compound, system, method, remark, result
"single Ru adatom on a defect-free, free-standing h-BN monolayer", at the saddle point for penetration through the sheet, r2SCAN+rVV10, the top is a crossing of two electronic states, d⊥ from the sheet mid-plane 0.24 Å; atoms-in-molecules (AIM) charge on Ru 0.32 e; Hirshfeld-partitioned spin magnetization on Ru 1.42 μB; total magnetic moment 2 μB; shortest ruthenium–boron distance 1.91 Å; shortest ruthenium–nitrogen distance 1.94 Å
Ir single atom on free-standing 1H-phase MoS2 monolayer with one Nb dopant occupying one Mo site, relaxed adsorption geometry, r2SCAN+rVV10, this method missed its lab check, d⊥ from the sheet mid-plane 2.69 Å